DFT results

| Formula | Space group | Case | Method | Remark | Result |
|---|---|---|---|---|---|
| cubic dysprosium(III) oxide | - | Re_Dy, lattice site of multiplicity 8 and Wyckoff letter a, bonded to 6 O, bond lengths averaging 2.28 Å | HSE | - | shortest Re–O separation, defect charge +4 1.88 Å; displacement of Re from the lattice site in charge state +4 0.00 Å; shortest Re–O separation, defect charge +3 1.93 Å; displacement of Re from the lattice site in charge state +3 0.00 Å; shortest Re–O separation, defect charge +2 1.97 Å; displacement of Re from the lattice site in charge state +2 0.00 Å |
| adsorbate-free MgO(100) | - | ordered monolayer of the phosphonic acid C10H6F17O3P (R-PO(OH)2 → RPO3H* + H*, R = 1H,1H,2H,2H-perfluorodecyl, H* on a surface anion), 3.25 molecules per square nanometre, with 2 in the computational cell | rev-vdW-DF2 | this kind of calculation missed its lab check; such changes were mostly too negative | ΔWF upon coating (vacuum-level offset, band bending not included) 2.61 eV |
| otherwise hydrogen-covered (0001) surface of InN in its (2 × 2) reconstruction with nitrogen adatoms | - | reaction CH3* + H* → CH4(g) (recombinative desorption) at an adatom and the nearest rest atom (N-CH3 and In-H), lateral cell area of 1.30 nm² | RPBE//r2SCAN+rVV10 | not checked against measurements; a structure isn't fully relaxed | overall reaction energy, products separated 0.92 eV; ΔE_des of the gaseous product -0.13 eV |
| bare p(2×2) buckled-dimer (100) surface of silicon modified by adding 10.2 bromine atoms per square nanometer | - | recoil ejection of SiBr3 from the surface, center-of-mass impulse on SiBr₃ along the outward normal, with its Si atom 1.15 Å below the highest atom and 1 Si-Si bond to the substrate, cell area 1.18 nm², T = 0 K | PBEsol on r2SCAN geometries | the same calculation in r2SCAN missed its lab check on differences between elements' cohesive energies | E_removal (neutral SiBr₃ to infinite separation, unrelaxed) 2.44 eV |
| antipolar Pbca-Hf₀.₅Zr₀.₅O₂ with 3.12% of the host cations replaced by barium and 1.56% of the oxygen sites left vacant to compensate | - | -2% biaxial strain relative to the polar phase's (001) plane, lowest-energy orientation for this phase, one Zr₁₆Hf₁₅BaO₆₃ SQS cell | r2SCAN+rVV10 | not checked against measurements | shortest cell edge in the pseudocubic setting 4.942 Å; intermediate pseudocubic lattice parameter 5.167 Å; longest edge of the pseudocubic cell 5.272 Å |
| β-Ga2O3 | C2/m | Ca on Ga's site, charge +1, spin 1, on the Ga site with 6 O at a mean 2.00 Å, about C1 symmetry, nucleus: O with 3 Ga at 1.84 to 1.98 Å, 2.73 Å from the atom with the most spin | r2SCAN on HSE06 geometries | - | eQV_zz/h at the ¹⁷O nucleus 2.90 MHz; Voronoi spin population of the atom 0.135 electrons |
| tantalum mononitride (TaN) | Fm3̄m, cubic | free-standing 1.76 nm thick (100) film, 8-atomic-layer-thick film | r²SCAN | this method missed its lab check on elements' work functions | electron work function 3.04 eV |
| wurtzite aluminium nitride | P6₃mc, hexagonal | Si_Al–V_N center, spin-1/2 center with charge +1, near-Cs symmetry | PBEsol on HSE06 geometries | - | net spin magnetization summed over all Al sites 0.39 electrons; net spin magnetization summed over all N sites 0.29 electrons; net spin magnetization summed over all Si sites 0.32 electrons |
| anatase TiO₂ (I41/amd) with a 3.12% H fraction on the O sublattice (1.8×10²¹ cm⁻³) | - | neutral dopants in a periodic supercell, undoped r2SCAN lattice parameters, without SOC | HSE06 on r2SCAN geometries | not checked against measurements; the Fermi level is uncertain | Fermi energy measured from the bottom of the conduction band 0.511 eV |
| water-induced Al–O bond scission in aqueous AlCl₂(H₂O)-OAl(OH)₂(H₂O) (a molecular model of Al₂O₃) | - | neat H₂O, hydrolytic route, 3 added explicit H₂O | LC-ωPBE-D3(BJ)/SMD//B3LYP-D4 | this method missed its lab check; the change with temperature is unreliable; the metal has fewer neighbors than in many solids, so may react far more easily than its film; the metal may hold too few waters; ωB97M-V's barriers on metals are below measured ones; forms with a further bridge, which can be much lower, were left out | log10 of the Eyring rate constant per bond (s⁻¹) in pure water at 80 °C 5.4; log10 of the Eyring rate constant per bond (s⁻¹) in pure water at 160 °C 6.8 |
| amorphous InGaZnO4 of low density (5.53 g/cm³) | - | O atom (of a hydroxyl; neighbours Zn at 1.98 Å (which has 4 O), In at 2.15 Å (5 O), In at 2.49 Å (6 O); H at 1.020 Å; 1.02 Å from the defect) at interstitial H (charge +1; as a hydroxyl; nearest metals Zn at 2.3 Å, Ga at 2.5 Å, In at 2.6 Å, Zn at 2.8 Å and In at 2.9 Å), 1 eV broadening, energy scale calibrated to ZnO's measured peak | LAK with a full core hole on r2SCAN geometries | not checked against measurements; a learned potential made the glass | oxygen K-edge photoabsorption cross section at peak 1 of 3 0.80 Mb; O K-edge absorption cross section at the 2nd of 3 peaks 1.05 Mb; σ_peak (O K-edge XAS, peak 3 of 3) 1.09 Mb |
| β-trisilicon tetranitride | - | Hᵢ–Hᵢ center, total magnetization (μB): 0 for q = +2, 1 for q = +1 | r²SCAN | one charge is never the lowest (negative U); the pair isn't bound at some charges; this method missed its lab check | trap level Et − Ev (+1/+2) 3.12 eV; trap depth Ec − Et (+1/+2) 1.87 eV |
| W | Im-3m | ordered alloy with Te on 1 of 16 W sites, neutral W15Te cell of symmetry Pm-3m, in tension along [100], other stresses relaxed | RPBE | - | true stress in tension at 1% strain 2.80 GPa; true stress in tension at 2.5% strain 6.58 GPa; true stress in tension at 5% strain 11.9 GPa; true stress in tension at 7.5% strain 16.2 GPa; true stress in tension at 10% strain 19.2 GPa; true stress in tension at 12.5% strain 20.5 GPa |
| 3C-SiC | F-43m | Al on Si's site next to B on Si's site, 3C polytype, charge -1, spin 1/2, about Cs symmetry, nucleus: C with 3 Si at 1.85 to 1.86 Å and 1 Al at 1.96 Å, 3.28 Å from the atom with the most spin, mean of 2 alike | r2SCAN on HSE06 geometries | in a test radical the isotropic part was over 25% off the all-electron value | ¹³C Fermi contact term a 6.97 MHz; dipolar part of the ¹³C hyperfine interaction, (A∥ − A_iso)/2 3.79 MHz |
| amorphous indium gallium zinc oxide with an atomic ratio of In:Ga:Zn = 1:3:6 | - | Zn atom (bonded to 4 O; 2.59 Å from the defect) at interstitial H (charge +1; as a hydroxyl; nearest metals Zn at 2.5 Å, Zn at 2.5 Å, Zn at 2.6 Å, Ga at 3.1 Å and In at 3.6 Å) | HSE06 on r2SCAN geometries | such values missed their lab check; a learned potential made the glass; includes a lasting rearrangement of the glass | nuclear quadrupole coupling constant C_Q of ⁶⁷Zn 15.7 MHz |
| ZrO₂, polar orthorhombic phase (Pca21) | - | -1% biaxially strained (101) film, homogeneous polarization reversal by polar/spacer layer interchange | r2SCAN+rVV10 | another path to the same state is lower | volume per cation site at the transition state 35.08 Å^3; calculated energy band gap (at the transition state) 4.82 eV |
| solution-phase reaction H₂O₂ + Ge(GeH₃)₂(OGeH₃)₂ → H₂O + Ge(GeH₃)(OGeH₃)₃ (solvent: water) | - | undissociated species, c = 1 mol/L, pure H2O as implicit solvent only | r2SCAN-D4/SMD//B3LYP-D4 | checked against only a few measurements | Gibbs free energy of reaction at 25 °C -371.4 kJ/mol |
| α-quartz silicon dioxide | P3₂21, trigonal | Zr_Si–V_Si center, total magnetization (μB): 1 for q = -1, 0 for q = -2 | r2SCAN + one-dimensional multiphonon theory with HSE06 coupling | the same atoms are lower as another defect; it has rearranged away from the named sites; the repulsion is overstated; depends on where the coupling is taken; such values missed their lab check badly, and real capture can be far faster | σn(T = 300 K) for direct multiphonon capture of an electron at a defect of charge -1 8.9e-23 cm² |
| amorphous HfO2 with 6.7 OH per nm² | - | Cl atom (bonded to Si, and to Hf of the surface; one of 2 alike) of intact adsorbed SiMeCl3, coverage 0.84 per nm² | HSE06 ΔSCF on r2SCAN+rVV10 geometries | not checked against measurements; one small patch, and a learned potential made the glass; at best metastable, as a reacted form is lower; a bond of the surface opens | core-level Cl 2p3/2 binding-energy shift (relative to Cl bonded to Si in gaseous SiMeCl3) -2.89 eV |
| intermediate of the gas-phase protolysis TaI5 + HN(CH3)2 → Ta(N(CH3)2)I4 + HI | - | singlet spin state, no reacting bonds other than H–N (old) and Ta–N (new) | ωB97X-D3(BJ) | - | interatomic distance R(Ta-I) for the bond cleaved during the reaction 4.42 Å; MBO(Ta–I) for the bond broken during the reaction 0.10; interatomic distance R(H-N) for the bond cleaved during the reaction 1.08 Å; MBO(H–N) for the bond broken during the reaction 0.70; Ta-N bond distance (bond that forms during the reaction) 2.22 Å; Ta–N Mayer BO (bond made in the reaction) 0.63 |
| amorphous In-Ga-Zn oxide (In:Ga:Zn = 1:4:1) | - | Ga atom (bonded to 5 O; to 4 O without the defect; 3.86 Å from the defect) at an O vacancy holding one H (charge -1; as H on metal; the missing O was bonded to 3 Ga; nearest metals Ga at 1.5 Å, Ga at 2.1 Å, Ga at 2.4 Å, Ga at 3.7 Å and Ga at 3.8 Å) | r²SCAN | not checked against measurements; a learned potential made the glass; metals trap two of the electrons, and in HSE06 such forms are almost never as stable as charge +1; without the cell's charged background, about 0.2 eV higher per unit of positive charge; with the core hole its sign may differ | initial-state contribution to the Ga 1s binding energy shift from the average over Ga atoms in the defect-free film 0.07 eV; initial-state ΔBE(Ga 1s) vs. the same atom without the defect 0.18 eV |
| 2H-MoS2 (P63/mmc) with N on 2.08% of the S sites (7.7×10²⁰ cm⁻³) | - | bulk layered crystal, periodic array of neutral dopants, at the undoped r2SCAN+rVV10 lattice, no spin-orbit coupling | TASK on r2SCAN+rVV10 geometries | the same calculation in HSE06 missed its lab check; the mass is rough, as the band is strongly mixed | free-hole optical mass m_opt 0.931 m₀; intraband plasma frequency 1.07 eV |
| amorphous In-Ga-Zn oxide (In:Ga:Zn = 2:3:1) | - | O atom (bonded to 1 In and 2 Ga at 1.84 to 2.18 Å), defect-free, quenched sample 7 | HSE06 on r2SCAN geometries | such values missed their lab check; a learned potential made the glass | ¹⁷O quadrupole coupling constant (C_Q) 5.97 MHz |
| CHCHCHCHCHCHO/Rh(100) adsorption system | - | - | rev-vdW-DF2 | - | net adsorbate charge (Bader partitioning of the electron density) -0.65 e; adsorption-induced work function change at a coverage of one adsorbate per 1.16 nm² -0.62 eV; highest adsorbate normal-mode frequency (harmonic approximation) 3057 1/cm |